Calculated properties

compound	space group	system	functional	energy measured from that of the Cm ordering with an unlike-pair fraction of 30% [meV atom⁻¹]
triclinic In₂GaAl₂BAs₆	#1	P1-ordered, unlike-pair fraction 55%	r²SCAN	-0.255